Calculated properties

Formula & Symmetry & Case & Functional & Remark & Result \\
\hline
silicon & - & aluminum–carbon defect pair (Al$_{\mathrm{Si}}$–C$_{\mathrm{i}}$), total magnetic moment 0 μB for q = +1 and 1 μB for q = 0, metastable configuration at q = 0 & DFT-HSE06 & it has rearranged away from the named sites; the same atoms are lower as another defect; such values missed their lab check & photoluminescence linewidth at 0 K for recombination of a conduction-band electron with the defect in charge state +1 0.09 eV; emission FWHM at 0 K for hole capture in charge state 0 0.08 eV \\
m-zirconia & - & carbon interstitial, total magnetization (μB): 0 for q = +2, 1 for q = +1 & HISS & one charge is never the lowest (negative U); the host also self-traps holes; such values missed their lab check & emission FWHM at 0 K for hole capture in charge state +1 0.76 eV \\
monoclinic hafnium oxide & P2$_1$/c & tin–lithium defect pair (Sn$_{\mathrm{Hf}}$–Li$_{\mathrm{i}}$), total magnetic moment 1 μB for q = 0 and 0 μB for q = -1, metastable configuration at q = 0 & DD-r2SCAN & one charge is never the lowest (negative U); the host also self-traps holes; such values missed their lab check & emission FWHM at 0 K for hole capture in charge state -1 0.58 eV \\
aluminum nitride & - & silicon–vacancy defect pair (Si$_{\mathrm{Al}}$–v$_{\mathrm{Al}}$), total magnetization (μB): 2 for q = 0, 1 for q = -1 & HISS & such values missed their lab check & photoluminescence linewidth at 0 K for recombination of a conduction-band electron with the defect in charge state 0 0.60 eV; emission FWHM at 0 K for hole capture in charge state -1 0.58 eV \\
beta-silicon nitride & - & aluminum–vacancy defect pair (Al$_{\mathrm{Si}}$–v$_{\mathrm{N}}$), N site with Si coordination number 3 and average bond distance 1.73 Å, supercell moment 0 μB for charge +2, 1 μB for charge +1 & DFT-r2SCAN & a lower electronic state was found; one charge is never the lowest (negative U); such values missed their lab check & photoluminescence linewidth at 0 K for recombination of a conduction-band electron with the defect in charge state +2 0.64 eV \\
α-alumina & - & aluminum-site carbon, total magnetization (μB): 1 for q = 0, 0 for q = -1 & DFT-HSE06 & it has rearranged away from the named sites; such values missed their lab check & emission FWHM at 0 K for hole capture in charge state -1 0.92 eV \\
rutile titanium dioxide & P4$_2$/mnm & oxygen-site fluorine, total magnetization (μB): 0 for q = +1, 1 for q = 0 & HISS & depends on the cell's size; the host also self-traps holes; such values missed their lab check & emission FWHM at 0 K for hole capture in charge state 0 0.60 eV \\
4H-SiC & P63mc & F on C's site next to a vacancy of C, on the hexagonal site of C and the quasi-cubic site of C, net spin 0 μB at charge +1 and 1 μB at charge 0, in a metastable form at charge 0 & HISS & it has rearranged away from the named sites; such values missed their lab check & photoluminescence linewidth at 0 K for recombination of a conduction-band electron with the defect in charge state +1 0.39 eV; emission FWHM at 0 K for hole capture in charge state 0 0.42 eV \\
cubic yttrium oxide & Ia-3 & yttrium-site nickel, Y site with O coordination number 6 and average bond distance 2.28 Å, supercell moment 0 μB for charge +1, 1 μB for charge 0 & DD-r2SCAN & such values missed their lab check & photoluminescence linewidth at 0 K for recombination of a conduction-band electron with the defect in charge state +1 0.50 eV \\
alpha-quartz silica & - & fluorine interstitial, total magnetization (μB): 1 for q = 0, 0 for q = -1 & DFT-HSE06 & such values missed their lab check & photoluminescence linewidth at 0 K for recombination of a conduction-band electron with the defect in charge state 0 0.68 eV; emission FWHM at 0 K for hole capture in charge state -1 0.52 eV \\
zinc-blende SiGe & - & phosphorus–vacancy defect pair (P$_{\mathrm{Ge}}$–v$_{\mathrm{Ge}}$), ordered-alloy cell, spin magnetization 0 μB with defect charge +1 and 1 μB with defect charge 0, defect charge 0 taken in a metastable atomic arrangement & HISS & the same atoms are lower as another defect; such values missed their lab check & photoluminescence linewidth at 0 K for recombination of a conduction-band electron with the defect in charge state +1 0.12 eV \\
wurtzite GaN & P63mc & Ge on Ga's site next to Mn on Ga's site, net spin 4 μB at charge +1 and 5 μB at charge 0 & DD-r2SCAN & such values missed their lab check & photoluminescence linewidth at 0 K for recombination of a conduction-band electron with the defect in charge state +1 0.51 eV; emission FWHM at 0 K for hole capture in charge state 0 0.43 eV \\
rutile tin dioxide & - & oxygen-site nitrogen, total magnetization (μB): 0 for q = +5, 1 for q = +4 & HISS & it has rearranged away from the named sites; the same atoms are lower as another defect; an unsure charge correction; such values missed their lab check & photoluminescence linewidth at 0 K for recombination of a conduction-band electron with the defect in charge state +5 0.59 eV \\
monoclinic gallium oxide & - & vacancy–hydrogen defect pair (v$_{\mathrm{Ga}}$–H$_{\mathrm{i}}$), Ga site, CN = 4 (O), d$_{avg}$ = 1.84 Å, M = 2 μB (q = 0), 1 μB (q = -1), metastable at q = 0 & DD-r2SCAN & one charge is never the lowest (negative U); the spin is unsure; such values missed their lab check & photoluminescence linewidth at 0 K for recombination of a conduction-band electron with the defect in charge state 0 0.66 eV \\